## bare Mo(110) surface, reaction Mo(CO)6 → Mo(CO)6* (between the inhibitors) at a full inhibitor layer of (dimethylamino)trimethylsilane (bound by SiMe3(NMe2) → SiC5H14N* + ½ H2; 2.0 per nm²), lateral cell area: 1.54 nm²
r2SCAN+rVV10 results
remark: not checked against measurements; the inhibitors move aside, over an unknown barrier; the top may be a constrained point on the way into the layer
transition-state energy (relative to the separated reactants): 0.28 eV

## methylated a-SiO2 (SiOCH model) with 2.8 Si-CH3 and 1.4 OH per nm², reaction O-H* + MoO2Cl2 → O-MoO2Cl* + HCl at a full inhibitor layer of acetic acid (bound by AcOH + OH* → C2H3O2* + H2O; 0.7 per nm²), lateral cell area: 1.45 nm²
HSE06-D3(BJ)//r2SCAN+rVV10 results
remark: not checked against measurements; one patch of a glass that a learned potential made; the slab may have a lower form
transition-state energy (relative to the separated reactants): 0.54 eV
activation barrier (from the adsorbed state): 1.19 eV
reaction energy (from the separated reactants to the adsorbed products): -0.10 eV
reaction energy (from the separated reactants to the separated products): 0.20 eV

## amorphous Si3N4 film surface with NH2 and NH site densities of 4.3 and 4.3 nm⁻², respectively, reaction [C2H3O2]* + Mo(MeCp)(CO)2(NO) → [C2H3O2]Mo(MeCp)(CO)(NO)* + CO (Mo(MeCp)(CO)2(NO) = dicarbonyl(methylcyclopentadienyl)(nitrosyl)molybdenum) at a full inhibitor layer of acetic acid (bound by AcOH + NH2* → C2H3O2* + NH3; 4.3 per nm²), lateral cell area: 1.16 nm²
ωB97M-V//r2SCAN+rVV10 results
remark: not checked against measurements; an unconfirmed saddle; its edge-sharing tetrahedra may be unusually reactive; one patch of a glass that a learned potential made; the slab has a lower form
transition-state energy (relative to the separated reactants): 1.01 eV
activation barrier (from the adsorbed state): 2.02 eV

## amorphous HfO2 with 6.7 OH per nm², reaction Ru(tmm)(CO)3 → Ru(tmm)(CO)2* + CO (Ru(tmm)(CO)3 = tricarbonyl(trimethylenemethane)ruthenium) at a full inhibitor layer of acetylacetone (enol) (bound by Hacac + OH* → C5H7O2* + H2O; 3.3 per nm²), 1.19 nm² cell
HSE06-D3(BJ)//r2SCAN+rVV10 results
remark: not checked against measurements; from a constrained structure, not a true saddle; one patch of a glass that a learned potential made
transition-state energy (relative to the separated reactants): 3.72 eV
activation barrier (from the adsorbed state): 4.30 eV
shift of the transition-state energy by the inhibitor (inhibited less uninhibited surface, each at its best site): 3.01 eV

## bare Co(0001), reaction Ru(EtCp)2 → Ru(EtCp)* + EtCp* (Ru(EtCp)2 = bis(ethylcyclopentadienyl)ruthenium) at a full inhibitor layer of butanal (bound by butanal → C4H7O* + ½ H2; 6.1 per nm²), less one molecule per cell,, 1.47 nm² cell
rev-vdW-DF2//r2SCAN+rVV10 results
remark: not checked against measurements; from a constrained structure, not a true saddle; the inhibitors move aside, over an unknown barrier; the reference layer relaxed to a lower form
transition-state energy (relative to the separated reactants): 6.97 eV
activation barrier (from the adsorbed state): 7.38 eV
shift of the transition-state energy by the inhibitor (inhibited less uninhibited surface, each at its best site): 7.35 eV

## a-Al2O3 (7.2 OH/nm²), reaction O-H* + Ru(tmm)(CO)3 → O-Ru(CO)3(tmm·H)* (Ru(tmm)(CO)3 = tricarbonyl(trimethylenemethane)ruthenium) at a full inhibitor layer of ethanol (bound by EtOH + OH* → C2H5O* + H2O; 5.4 per nm²), lateral cell area: 1.11 nm²
ωB97M-V//r2SCAN+rVV10 results
remark: not checked against measurements; from a constrained structure, not a true saddle; one patch of a glass that a learned potential made; the slab has a lower form
transition-state energy (relative to the separated reactants): 4.12 eV
activation barrier (from the adsorbed state): 4.78 eV
shift of the transition-state energy by the inhibitor (inhibited less uninhibited surface, each at its best site): 3.48 eV

## bare Ru(0001) surface, reaction [C4H10O3P]H* + RuCp2 → [C4H10O3P]Ru(C5H5)* + CpH (RuCp2 = bis(cyclopentadienyl)ruthenium) at a full inhibitor layer of butylphosphonic acid (bound by BuPO3H2 → PC4H10O3* + ½ H2; 5.7 per nm²), lateral cell area: 1.57 nm²
r2SCAN+rVV10 results
remark: not checked against measurements; from a constrained structure, not a true saddle; the reference layer relaxed to a lower form
transition-state energy (relative to the separated reactants): 7.37 eV
activation barrier (from the adsorbed state): 7.93 eV

## bare Pt(111) surface, reaction HfCl4 → HfCl3* + Cl* at a full inhibitor layer of ethanol (bound by EtOH → C2H5O* + ½ H2; 4.2 per nm²), less one molecule per cell,, lateral cell area: 1.67 nm²
optB88-vdW//r2SCAN+rVV10 results
remark: not checked against measurements; a lower path may exist; from a constrained structure, not a true saddle; the inhibitors move aside, over an unknown barrier
transition-state energy (relative to the separated reactants): -0.83 eV
activation barrier (from the adsorbed state): 0.79 eV
shift of the transition-state energy by the inhibitor (inhibited less uninhibited surface, each at its best site): 0.40 eV